[hybrid DFT (HSE06)] TlErTe2 (space group R-3m) (remark: 4f levels left out): calculated band gap = 0.96 eV
[DFT (r2SCAN)] CuPdGe (space group No. 12): bulk modulus = 132 GPa
[DFT (r2SCAN)] AlAgCu2Sc4 (space group No. 166): field gradient Vzz (Al) = -0.48 ×10²¹ V/m², field gradient's asymmetry (Al) = 0.00, quadrupole coupling size (Al) = 1.69 MHz, highest NQR line (Al) = 0.507 MHz
[DFT (r2SCAN)] Fe2AuAl3 (space group P4/mmm): states at Fermi level with spin-orbit coupling = 0.48 per eV per atom